First-principles data

H⁻ production by DEA to gas-phase Nb(O)H2 with Nb(O)H as the neutral fragment by ωB97M-V//ωB97X-D3(BJ) (remark: not checked against measurements) → thermochemical threshold at 0 K 2.15 eV
the gas-phase dissociative electron attachment e⁻ + Ir(CO)(NO) → Ir(CO)⁻ + NO by CCSD(T)//ωB97X-D3(BJ) (remark: not checked against measurements; some of this molecule's thresholds have a large triples correction) → thermochemical threshold at 0 K 1.17 eV
dissociative electron capture by gaseous MnCl(CO) to give Mn(CO)⁻ and atomic chlorine by PBE0-D3(BJ)//ωB97X-D3(BJ) (remark: not checked against measurements) → thermochemical threshold at 0 K 3.92 eV
dissociative electron capture by gaseous NbCl5 to give NbCl4⁻ and atomic chlorine by B2GP-PLYP-D3(BJ)//ωB97X-D3(BJ) (remark: not checked against measurements) → thermochemical threshold at 0 K 0.51 eV
gas-phase dissociative electron attachment e⁻ + HfCp(NH2)3 → Hf(NH2)3 + Cp⁻ by ωB97M-V//ωB97X-D3(BJ) (remark: not checked against measurements) → thermochemical threshold at 0 K 2.62 eV
gas-phase electron-impact dissociative ionization TiCl(OH)2 + e⁻ → OH⁺ + TiCl(OH) + 2e⁻ by ωB97M-V//ωB97X-D3(BJ) (remark: not checked against measurements) → thermochemical threshold at 0 K 17.96 eV
gas-phase dissociative ionization e⁻ + MeCHO → HCO⁺ + CH3 + 2 e⁻, parent molecule: acetaldehyde by PBE0-D3(BJ)//ωB97X-D3(BJ) → thermochemical threshold at 0 K 11.96 eV
the gas-phase dissociative electron attachment e⁻ + GeH2Ph → GeHPh⁻ + H by ωB97M-V//ωB97X-D3(BJ) (remark: not checked against measurements) → thermochemical threshold at 0 K 1.16 eV
the gas-phase dissociative electron attachment e⁻ + RuO2Br → RuO2 + Br⁻ by B2GP-PLYP-D3(BJ)//ωB97X-D3(BJ) (remark: not checked against measurements) → thermochemical threshold at 0 K -0.25 eV
gas-phase ion-pair formation e⁻ + HfMe(NMe2)2 → HfMe(NMe2)⁺ + NMe2⁻ + e⁻ by ωB97M-V//ωB97X-D3(BJ) (remark: not checked against measurements) → thermochemical threshold at 0 K 9.50 eV
gas-phase dissociative ionization e⁻ + Si(vinyl)4 → Si(vinyl)3 + C2H3⁺ + 2 e⁻ by B2GP-PLYP-D3(BJ)//ωB97X-D3(BJ) (remark: not checked against measurements) → thermochemical threshold at 0 K 12.69 eV
formation of the Mn(CO)5⁺/Br⁻ ion pair in electron collisions with free MnBr(CO)5 molecules by r2SCAN-D4//ωB97X-D3(BJ) (remark: not checked against measurements) → thermochemical threshold at 0 K 7.24 eV
gas-phase dissociative electron attachment e⁻ + SiMe2(OSiMe3)2 → (CH3)3SiOSi(CH3)OSi(CH3)3 + CH3⁻, parent molecule: octamethyltrisiloxane by ωB97M-V//ωB97X-D3(BJ) (remark: not checked against measurements) → thermochemical threshold at 0 K 4.11 eV
gas-phase dissociative electron attachment e⁻ + Ga(CH2tBu)Cl2 → GaCl2⁻ + CH2tBu by r2SCAN-D4//ωB97X-D3(BJ) (remark: not checked against measurements) → thermochemical threshold at 0 K -0.05 eV
the gas-phase ion-pair formation e⁻ + CoF(NH2) → Co(NH2)⁺ + F⁻ + e⁻ by B2GP-PLYP-D3(BJ)//ωB97X-D3(BJ) (remark: not checked against measurements) → thermochemical threshold at 0 K 9.40 eV
the gas-phase dissociative ionization e⁻ + InMe(SMe) → InMe + SMe⁺ + 2 e⁻ by CCSD(T)//ωB97X-D3(BJ) (remark: not checked against measurements) → thermochemical threshold at 0 K 10.73 eV